Computed values

DFT-PBEsol gives Cd4 S1 Te4 Zn1(11-20) in R3m (thickness t = 4.4 Å) an E_vac − E_VBM of 5.48 eV.
hybrid DFT (HSE06) gives the neutral Li_i defect in Al3 Ga1 In3 P7 in Imm2 (28-atom host supercell, chemical potentials taken from the elemental phases) (remark: doubtful: it includes the strain energy of another functional's geometry) a formation enthalpy of 0.68 eV.